Simulation summary

AsSb5 (space group Cm), -1.6% biaxial strain in the (001) plane; r2SCAN+D3(BJ); d_max from As to its first coordination shell: 2.698 angstrom; strain component in the direction normal to (001): 2.150 %
ordered InAs0.375Sb0.625 (space group No. 21), uniaxial strain ε = -2.4% along [100]; r²SCAN; d_max from As to its first coordination shell: 3.139 angstrom; average lateral strain: 0.741 %
WAs2 (space group C2/m), +1.2% biaxial strain in the (100) plane; r²SCAN; d_max from As to its first coordination shell: 2.969 angstrom; strain component in the direction normal to (100): -0.791 %
VNb2Ta3As3P3 (space group No. 5), uniaxial strain ε = +4.5% along [001]; r²SCAN; d_max from As to its first coordination shell: 2.687 angstrom; average lateral strain: -1.056 %
In3AsS3 (space group No. 8), -0.75% isotropic strain within the (010) plane; HSE06; d_max from As to its first coordination shell: 2.622 angstrom; strain component in the direction normal to (010): 0.281 %
La4AsPTe2 (space group Pmm2); r²SCAN; d_max from As to its first coordination shell: 3.166 angstrom
Mg6Pd8SbAs (space group P2/m), -0.5% biaxial strain in the (001) plane; r²SCAN; d_max from As to its first coordination shell: 2.716 angstrom; strain component in the direction normal to (001): 0.375 %
SrPd2AsP3 (space group Imm2), -0.8% biaxial strain in the (010) plane; r²SCAN; d_max from As to its first coordination shell: 2.495 angstrom; strain component in the direction normal to (010): 0.505 %
In5GaN2As4 (space group Cm), -1% biaxial strain in the (010) plane; r²SCAN; d_max from As to its first coordination shell: 2.785 angstrom; strain component in the direction normal to (010): 1.050 %
Y5LaAs6 (space group No. 12), +1% isotropic strain within the (010) plane; r²SCAN; d_max from As to its first coordination shell: 3.034 angstrom; strain component in the direction normal to (010): -0.591 %
BaGeAs2O8 (space group No. 12), -1.6% isotropic strain within the (001) plane; r²SCAN; d_max from As to its first coordination shell: 1.710 angstrom; strain component in the direction normal to (001): 0.892 %
Fe3As2O8 (space group No. 2), -1% isotropic strain within the (001) plane; HSE06; d_max from As to its first coordination shell: 1.698 angstrom; strain component in the direction normal to (001): 0.916 %
CrAs2 (space group No. 34), at a pressure of 5 GPa; r²SCAN; d_max from As to its first coordination shell: 2.503 angstrom; volume strain ε_V: -4.645 %
As2S3 (space group No. 2), +2% isotropic strain within the (001) plane; HSE06+D3; d_max from As to its first coordination shell: 2.270 angstrom; strain component in the direction normal to (001): -0.638 %
Ga3AlN2As2 (space group Pm), +1% biaxial strain in the (001) plane; r²SCAN; d_max from As to its first coordination shell: 2.449 angstrom; strain component in the direction normal to (001): -0.518 %
Nb3TaAsP3 (space group No. 8), at a pressure of 5 GPa; r²SCAN; d_max from As to its first coordination shell: 2.589 angstrom; volume strain ε_V: -2.447 %